1. TiV3C2P2 (P3m1), (11-20) surface, 4.6 Å film: DFT (LDA) DOS near EF (about ±0.2 eV) 0.710 states/eV per atom
2. CuSiO3 (Pmma), Mg substituting for Si, 1 in 8: LC-ωPBE (remark: not the ground state) theoretical HOMO-LUMO gap 6.089 eV, net spin magnetic moment per cell 6 μ_B, highest spin moment of any atom 0.775 μ_B
3. BiIn2Sb3Te9 (Cm), free-standing 2D crystal, 2-layer-thick film: r²SCAN+D3(BJ)-ATM VBM depth below vacuum 5.06 eV
4. NbNi9Si2 (P4/mmm), Ge at the Si position (Ge_{Si}), substituted fraction x = 1/8: N12 DOS near EF (about ±0.4 eV) 0.520 states/eV per atom
5. Ba2GaSi3 (Fmmm), neutral Ga vacancy, 24-atom cell: OFR2 DOS near EF (about ±0.4 eV) 0.445 states/eV per atom
6. Ag4Hg2Sn2S5ClSe2 (P1), middle pair: PET-OMat-S (machine-learned potential) defect pairing energy (negative when pairing is favourable) -0.010 eV
7. CaLaPdCu (Pm): HISS theoretical energy band gap 0.00 eV
8. Sr4MoAlO8 (Cmmm): PBEsol+DMFT largest long-lived d-shell local moment in the paramagnetic state 0.846 μ_B, maximum short-time (τ = 0) d-shell moment 1.635 μ_B
9. bridgmanite (MgSiO3) (Pnma), Mo substituting for Mg, 1 in 8: DFT (r2SCAN) (remark: doubtful: the cell isn't fully relaxed) energy of substitution 7.01 eV
10. Sc3Se (P1), neutral Sc vacancy (14-fold site), 32-atom cell: DFT (r2SCAN) mean outward relaxation of the nearest neighbours around the defect 0.028 Å, greatest distance moved by any host atom 0.318 Å
11. ordered Cd0.5Hg0.5Te (P21/c): HSE06+D3(BJ) theoretical energy band gap 1.23 eV
12. Nb2PdS6 (C2/m): HSE06+D3(BJ) average volume per atom 18.0 Å3/atom
13. MgZnSe2 (Cm): hybrid DFT (HSE06) theoretical maximum gap around the Fermi energy 2.864 eV, theoretical HOMO-LUMO gap 2.864 eV
14. Sr2CaAl9 (R-3m), Y at the Sr position (Y_{Sr}), substituted fraction x = 1/8: r²SCAN+SOC DOS near EF (about ±0.4 eV) 0.386 states/eV per atom
15. (001)-oriented Au2Ag surface (I4/mmm), 12.3 Å thick layer: DFT (r2SCAN) (remark: doubtful: the k-mesh, or the interpolation on it, may be too coarse) DOS near EF (about ±0.2 eV) 0.285 states/eV per atom
16. Ti2Se (C2/m), (100) surface, 13.7 Å film: DFT (r2SCAN) DOS near EF (about ±0.2 eV) 0.927 states/eV per atom
17. HfCrFeAl (F-43m), neutral B interstitial (B_{i}), 32-atom cell, chemical potentials of the pure elements: DFT (r2SCAN) (remark: doubtful) defect formation enthalpy ΔHf 2.79 eV
18. Ti2TaMo6 (C2/m), (001) surface, 8.2 Å film: MACE-MPA-0 (machine-learned potential) surface energy 3.00 J/m²
19. Au3Ag2In (Pmmn), neutral Au-on-Ag antisite, 24-atom cell: rMS-RPBEl DOS near EF (about ±0.4 eV) 0.268 states/eV per atom
20. Si4SeS3 (C2): vdW-DF2 theoretical energy band gap 0.17 eV
21. (110)-oriented TiVMoPt surface (F-43m), 6.5 Å thick layer: DFT (r2SCAN) average distance from each atom to its closest neighbor 2.606 Å, height difference between the highest and lowest nuclei in the film 4.502 Å, minimum interatomic distance 2.562 Å
22. CaPd4In2Sn (R-3m), neutral Ca-on-In antisite, 32-atom cell: r²SCAN+SOC DOS near EF (about ±0.4 eV) 0.325 states/eV per atom
23. LaAlTa2O8 (Cm), neutral Ta vacancy (site 1 of 2), 24-atom cell: HISS theoretical maximum gap around the Fermi energy 2.641 eV, theoretical HOMO-LUMO gap 2.607 eV, net spin magnetic moment per cell 1 μ_B, highest spin moment of any atom 0.778 μ_B
24. Pd2B (Pnnm), Al at the B position (Al_{B}), substituted fraction x = 1/8: r²SCAN+SOC DOS near EF (about ±0.4 eV) 0.260 states/eV per atom